{"formula": "Fe4Co4PtNi", "sg": "Amm2", "case": "(010) surface, 5.4 Å film", "xc": "PBEsol", "magnetic moment [Bohr magnetons per atom]": 1.95}